First-principles data

CaAg3Ga2 (Cmmm)
functional: rev-vdW-DF2
near-Fermi-level density of states (DOS, window half-width ≈ 0.2 eV): 0.349 states/eV per atom

tetragonal LaRu2B2 (I4/mmm)
functional: GGA-PBEsol
near-Fermi-level density of states (DOS, window half-width ≈ 0.2 eV): 0.566 states/eV per atom
direction-averaged ωp: 3.702 eV
intraband plasma frequency ωp (E ∥ ab): 4.165 eV
ħω_p,c: 2.531 eV
directionally averaged resistivity–mean free path product: 14.45 10⁻¹⁶ Ω m²
ab-plane ρ × λ: 11.46 10⁻¹⁶ Ω m²

orthorhombic AlB2N3 (Imm2)
functional: r²SCAN
lattice parameter a: 2.724 Å
b lattice parameter: 8.176 Å
c-axis length: 3.914 Å
mass density: 3.452 g/cc
average nearest-neighbor distance: 1.615 Å
smallest first-neighbour distance of aluminum: 1.818 Å

trigonal InGa5Sb3As3 (P3m1)
functional: PET-MAD-S 1.6 (machine-learned potential)
c44: 26.50 GPa
ν (Hill average): 0.255
empirical-model Hv: 4.842 GPa
longitudinal wave speed cL in a polycrystal: 4.232 km/s
polycrystalline transverse sound velocity: 2.428 km/s
Debye temperature from elastic constants: 268.3 K

cubic HfPdPb (F-43m)
functional: GGA-PBEsol
remark: doubtful: the gap is so narrow that the bands may be inverted
harmonic mean of the directional hole effective masses: 0.420 m0

C15 ZrCo2 (Fd-3m), +1.6% uniaxial strain along [001]
functional: GGA-PBEsol
c-axis resistivity scaling figure of merit (ρ0λ): 8.122 10⁻¹⁶ Ω m²
energy difference ΔE with respect to the unstrained lattice: 2.292 meV/atom
uniaxial stress σ (positive in tension): 3.421 GPa

SbAu3 (Pmmn)
functional: r2SCAN-L
near-Fermi-level density of states (DOS, window half-width ≈ 0.2 eV): 0.364 states/eV per atom

rhombohedral Ag2In3Al3 (R32)
functional: GGA-PBEsol
remark: doubtful
near-Fermi-level density of states (DOS, window half-width ≈ 0.2 eV): 0.415 states/eV per atom

trigonal Zr2SnS5Se (P3m1)
functional: r2SCAN+D3(BJ)
lowest zone-center optical phonon frequency (negative if imaginary): 23.27 cm⁻¹

trigonal ZnS (zinc(II) sulfide) (P3m1), under biaxial strain of -0.5% in the (10-10) plane
functional: LDA
calculated lowest direct band-gap energy E_dir: 2.106 eV
measured: unstrained ZnS (cubic, F-43m): band gap = 3.8 eV (single crystal)

monoclinic Cu2CdSnSe3S (Cm)
functional: r²SCAN
mass density: 5.501 g/cc
average nearest-neighbor distance: 2.396 Å
lattice parameter a: 8.172 Å
b lattice parameter: 8.183 Å
c-axis length: 6.965 Å
conventional unit-cell parameter β: 125.6 °

tetragonal RbMgH2F (P4/mmm)
functional: WC
harmonic mean of the directional hole effective masses: 0.598 m0
Voigt–Reuss–Hill shear modulus: 35.79 GPa
E_VRH: 84.05 GPa
c11: 74.59 GPa
c12: 20.67 GPa